Calculated properties

## Cr1 Na1 O2 (#12)
PBEsol+U results
largest local spin magnetic moment μ_spin: 2.661 Bohr magnetons